{"compound": "AsF₃⁺ formation from gas-phase AsOF₃ (e⁻ + AsOF₃ → AsF₃⁺ + O + 2e⁻)", "method": "r²SCAN-D4//ωB97X-D3(BJ)", "remark": "not checked against measurements", "thermochemical threshold energy at 0 K [eV]": 14.98}
{"compound": "the gas-phase dissociative ionization e⁻ + ZnH(OEt) → ZnH⁺ + OEt + 2 e⁻", "method": "CCSD(T)//ωB97X-D3(BJ)", "remark": "not checked against measurements; a structure keeps a stray imaginary mode", "thermochemical threshold energy at 0 K [eV]": 11.74}
{"compound": "gas-phase dissociative electron attachment e⁻ + AsCl2(OEt) → AsCl2⁻ + OEt", "method": "ωB97M-V//ωB97X-D3(BJ)", "remark": "not checked against measurements; a ground state's spin is unsure; a structure keeps a stray imaginary mode", "thermochemical threshold energy at 0 K [eV]": 1.36}
{"compound": "electron attachment to an isolated CH₃CO molecule with dissociation into neutral CO and the CH₃⁻ anion", "system": "parent molecule: acetyl radical", "method": "PBE0-D3(BJ)//ωB97X-D3(BJ)", "remark": "not checked against measurements", "thermochemical threshold energy at 0 K [eV]": 0.84}
{"compound": "dissociative electron attachment to gas-phase CF₃Cl yielding CF₃⁻ + Cl", "method": "B2GP-PLYP-D3(BJ)//ωB97X-D3(BJ)", "remark": "not checked against measurements", "thermochemical threshold energy at 0 K [eV]": 1.89}
{"compound": "the gas-phase dissociative ionization e⁻ + TiCl3(OAc) → TiCl2(OAc) + Cl⁺ + 2 e⁻", "method": "ωB97M-V//ωB97X-D3(BJ)", "remark": "not checked against measurements", "thermochemical threshold energy at 0 K [eV]": 16.02}
{"compound": "WF₂(OH)⁺ formation from gas-phase WF₃(OH) (e⁻ + WF₃(OH) → WF₂(OH)⁺ + F + 2e⁻)", "method": "CCSD(T)//ωB97X-D3(BJ)", "remark": "not checked against measurements; a ground state's spin is unsure", "thermochemical threshold energy at 0 K [eV]": 13.22}
{"compound": "gas-phase dissociative electron attachment e⁻ + Zr(iPr)Cl3 → Zr(iPr)Cl2 + Cl⁻", "method": "B2GP-PLYP-D3(BJ)//ωB97X-D3(BJ)", "remark": "not checked against measurements", "thermochemical threshold energy at 0 K [eV]": 1.62}
{"compound": "the gas-phase dissociative ionization e⁻ + RuO2(OH)2 → RuO2(OH)⁺ + OH + 2 e⁻", "method": "PBE0-D3(BJ)//ωB97X-D3(BJ)", "remark": "not checked against measurements", "thermochemical threshold energy at 0 K [eV]": 12.85}
{"compound": "gas-phase ion-pair dissociation e⁻ + ZnCl₂(PH₃) → ZnCl(PH₃)⁺ + Cl⁻ + e⁻", "method": "r²SCAN-D4//ωB97X-D3(BJ)", "remark": "not checked against measurements", "thermochemical threshold energy at 0 K [eV]": 7.18}
{"compound": "gas-phase dissociative ionization e⁻ + TiCl2(NEt2) → TiCl2 + NEt2⁺ (rearranged) + 2 e⁻", "method": "r²SCAN-D4//ωB97X-D3(BJ)", "remark": "not checked against measurements", "thermochemical threshold energy at 0 K [eV]": 8.71}
{"compound": "gas-phase ion-pair dissociation e⁻ + CrCl₄ → CrCl₃⁺ + Cl⁻ + e⁻", "method": "ωB97M-V//ωB97X-D3(BJ)", "remark": "not checked against measurements", "thermochemical threshold energy at 0 K [eV]": 9.13}
{"compound": "the gas-phase dissociative electron attachment e⁻ + TaHCl2 → TaCl2⁻ + H", "method": "CCSD(T)//ωB97X-D3(BJ)", "remark": "not checked against measurements; a ground state's spin is unsure", "thermochemical threshold energy at 0 K [eV]": 1.43}
{"compound": "BH(CO)⁺ formation from gas-phase BH₂(CO) (e⁻ + BH₂(CO) → BH(CO)⁺ + H + 2e⁻)", "method": "CCSD(T)//ωB97X-D3(BJ)", "remark": "not checked against measurements", "thermochemical threshold energy at 0 K [eV]": 13.02}
{"compound": "gas-phase dissociative electron attachment e⁻ + AuCl(PMe3) → AuCl⁻ + PMe3", "method": "ωB97M-V//ωB97X-D3(BJ)", "remark": "not checked against measurements", "thermochemical threshold energy at 0 K [eV]": 0.96}
{"compound": "PBr(g) + e⁻ → P(g) + Br⁻(g)", "method": "ωB97M-V//ωB97X-D3(BJ)", "remark": "not checked against measurements", "thermochemical threshold energy at 0 K [eV]": -0.48}
{"compound": "the gas-phase dissociative electron attachment e⁻ + InH(OMe)2 → In(OMe)2⁻ + H", "method": "PBE0-D3(BJ)//ωB97X-D3(BJ)", "remark": "not checked against measurements", "thermochemical threshold energy at 0 K [eV]": 0.25}
{"compound": "the gas-phase dissociative electron attachment e⁻ + InH3(CO) → InH2(CO) + H⁻", "method": "r²SCAN-D4//ωB97X-D3(BJ)", "remark": "not checked against measurements", "thermochemical threshold energy at 0 K [eV]": 2.26}
{"compound": "gas-phase dissociative electron attachment e⁻ + SiCl(OMe)2 → SiCl(OMe)⁻ + OCH3", "method": "CCSD(T)//ωB97X-D3(BJ)", "remark": "not checked against measurements", "thermochemical threshold energy at 0 K [eV]": 2.48}
{"compound": "gas-phase dissociative ionization e⁻ + GaMeF → GaMe⁺ + F + 2 e⁻", "method": "B2GP-PLYP-D3(BJ)//ωB97X-D3(BJ)", "remark": "not checked against measurements", "thermochemical threshold energy at 0 K [eV]": 11.81}
{"compound": "gas-phase dissociative electron attachment e⁻ + TiCl(OMe) → Ti(OMe) + Cl⁻", "method": "ωB97M-V//ωB97X-D3(BJ)", "remark": "not checked against measurements; a ground state's spin is unsure", "thermochemical threshold energy at 0 K [eV]": 1.69}
{"compound": "gas-phase ion-pair formation e⁻ + Si(NEt2)(OMe)3 → Si(NEt2)(OMe)2⁺ + OCH3⁻ + e⁻", "method": "ωB97M-V//ωB97X-D3(BJ)", "remark": "not checked against measurements", "thermochemical threshold energy at 0 K [eV]": 9.23}
{"compound": "Ta(NH₂)⁺ formation from gas-phase TaCl(NH₂) (e⁻ + TaCl(NH₂) → Ta(NH₂)⁺ + Cl + 2e⁻)", "method": "CCSD(T)//ωB97X-D3(BJ)", "remark": "not checked against measurements; a ground state's spin is unsure", "thermochemical threshold energy at 0 K [eV]": 11.95}
{"compound": "electron attachment to an isolated C₂F₅Cl molecule with dissociation into neutral CF₂Cl and the CF₃⁻ anion", "system": "parent molecule: chloropentafluoroethane", "method": "PBE0-D3(BJ)//ωB97X-D3(BJ)", "remark": "not checked against measurements", "thermochemical threshold energy at 0 K [eV]": 2.20}
{"compound": "gas-phase dissociative electron attachment e⁻ + RuCpCl(CO) → RuCl(CO) + Cp⁻", "method": "r²SCAN-D4//ωB97X-D3(BJ)", "remark": "not checked against measurements; a ground state's spin is unsure", "thermochemical threshold energy at 0 K [eV]": 2.33}
{"compound": "dissociative electron capture by gaseous GeCl(OH)₂ to form the GeCl(OH)⁻ anion and neutral OH", "method": "CCSD(T)//ωB97X-D3(BJ)", "remark": "not checked against measurements", "thermochemical threshold energy at 0 K [eV]": 1.34}
{"compound": "the gas-phase dissociative electron attachment e⁻ + PH2(SMe) → PH2 + SMe⁻", "method": "B2GP-PLYP-D3(BJ)//ωB97X-D3(BJ)", "remark": "not checked against measurements", "thermochemical threshold energy at 0 K [eV]": 0.92}
{"compound": "Co(SiH₃)(g) + e⁻ → Co(g) + SiH₃⁻(g)", "method": "ωB97M-V//ωB97X-D3(BJ)", "remark": "not checked against measurements", "thermochemical threshold energy at 0 K [eV]": 1.23}
{"compound": "the gas-phase ion-pair formation e⁻ + CF2I → CF2⁺ + I⁻ + e⁻", "method": "PBE0-D3(BJ)//ωB97X-D3(BJ)", "remark": "not checked against measurements", "thermochemical threshold energy at 0 K [eV]": 9.26}
{"compound": "gas-phase ion-pair dissociation e⁻ + MoOI₂ → MoI₂⁺ + O⁻ + e⁻", "method": "r²SCAN-D4//ωB97X-D3(BJ)", "remark": "not checked against measurements", "thermochemical threshold energy at 0 K [eV]": 13.20}
{"compound": "the gas-phase dissociative electron attachment e⁻ + RuO2I2 → RuO2I + I⁻", "method": "PBE0-D3(BJ)//ωB97X-D3(BJ)", "remark": "not checked against measurements", "thermochemical threshold energy at 0 K [eV]": -1.34}
{"compound": "gas-phase dissociative ionization e⁻ + Ru(PhEt)(cod) → Ru(cod)⁺ + PhEt + 2 e⁻", "system": "PhEt: ethylbenzene, cod: 1,5-cyclooctadiene", "method": "r²SCAN-D4//ωB97X-D3(BJ)", "remark": "not checked against measurements", "thermochemical threshold energy at 0 K [eV]": 8.63}